DFT results

Calculations on the (001) surface of BaCuAs [P213] (9.9 Å film) with DFT (LDA) (remark: doubtful: it includes the strain energy of another functional's geometry) yield a surface formation energy of 0.76 J/m2.
Calculations on a (100)-oriented BeHgS₃Zn surface [No. 44] (3.7 Å thick film) with DFT-PBEsol yield a surface formation energy of 0.33 J/m2.
Calculations on the (100) surface of Ga3Al2As5 [I-4m2] (6.0 Å film) with DFT-PBEsol yield a surface formation energy of 0.79 J/m2.
With r2SCAN+SOC, we obtain for a (100)-oriented Al₂Pt₅Y surface [No. 139] (8.1 Å thick film) (remark: doubtful: it includes the strain energy of another functional's geometry) a surface formation energy of 1.83 J/m2.
With r2SCAN+D4, we obtain for a (101̄0)-oriented CaO₃Sr₂ surface [No. 164] (6.1 Å thick film) a surface formation energy of 1.70 J/m2.
With DFT-r2SCAN, we obtain for a (110)-oriented HfScZn₂ surface [No. 123] (9.2 Å thick film) a surface formation energy of 1.61 J/m2.
Calculations on a (100)-oriented Al₂S₃ surface [No. 12] (22.3 Å thick film) with rev-vdW-DF2 (remark: doubtful: it includes the strain energy of another functional's geometry) yield a surface formation energy of 0.38 J/m2.
With DFT-r2SCAN, we obtain for the (010) surface of IrSbS [Pca21] (18.1 Å film) a surface formation energy of 1.61 J/m2.
Calculations on the (110) surface of Mg2AuSn [P4/mmm] (11.5 Å film) with DFT-r2SCAN yield a surface formation energy of 0.74 J/m2.
With r2SCAN+D3(BJ)-ATM, we obtain for a (101)-oriented Cu₂F₈Zr surface [No. 97] (14.1 Å thick film) a surface formation energy of 0.60 J/m2.
With DFT-HSE06, we obtain for a (112̄0)-oriented PdPt surface [No. 187] (12.2 Å thick film) (remark: doubtful: it includes the strain energy of another functional's geometry) a surface formation energy of 1.71 J/m2.
Calculations on a (100)-oriented CuGaO₄Sn₂ surface [No. 12] (11.3 Å thick film) with HISS (remark: doubtful: it includes the strain energy of another functional's geometry) yield a surface formation energy of 0.19 J/m2.
Calculations on the (001) surface of MgY2F8 [C2/m] (12.9 Å film) with DFT (LDA) (remark: doubtful: it includes the strain energy of another functional's geometry) yield a surface formation energy of 0.84 J/m2.
Calculations on a (100)-oriented AgCoY₄ surface [No. 15] (8.1 Å thick film) with MACE-MPA-0 (machine-learned potential) (remark: doubtful: the cells may differ in a second way, such as a distortion that only some of them made, so their differences needn't come from the stated change) yield a surface formation energy of 0.78 J/m2.
Calculations on a (001)-oriented Fe₄Ga₄Y₃ surface [No. 217] (3.6 Å thick film) with DFT-HSE06 (remark: doubtful: it includes the strain energy of another functional's geometry) yield a surface formation energy of 1.25 J/m2.
Calculations on a (110)-oriented HgYb surface [No. 221] (15.6 Å thick film) with DFT-r2SCAN yield a surface formation energy of 0.87 J/m2.
Calculations on a (110)-oriented Ir₂TaZr surface [No. 123] (6.3 Å thick film) with PET-OMAD-S (machine-learned potential) yield a surface formation energy of 2.42 J/m2.
Calculations on the (110) surface of Ti2V2Mn [I4/mmm] (8.5 Å film) with DFT-r2SCAN yield a surface formation energy of 2.55 J/m2.
Calculations on a (110)-oriented In₅S₇ surface [No. 12] (3.6 Å thick film) with DFT-HSE06 (remark: doubtful: it includes the strain energy of another functional's geometry) yield a surface formation energy of 0.29 J/m2.
With DFT-PBEsol, we obtain for the (100) surface of Ti5In2Bi [I4/mmm] (8.4 Å film) a surface formation energy of 1.44 J/m2.
Calculations on a (100)-oriented CuDyOSe surface [No. 129] (3.8 Å thick film) with DFT-r2SCAN (remark: not the ground state) yield a surface formation energy of 0.57 J/m2.
With DFT-PBEsol, we obtain for a (010)-oriented Br₅Li₃Tl₂ surface [No. 12] (4.2 Å thick film) a surface formation energy of 0.17 J/m2.
Calculations on a (101̄0)-oriented Pd₃Ta surface [No. 194] (14.2 Å thick film) with r2SCAN+SOC yield a surface formation energy of 1.82 J/m2.
Calculations on the (110) surface of BeZnTe2 [I-42d] (10.3 Å film) with DFT-HSE06 yield a surface formation energy of 0.35 J/m2.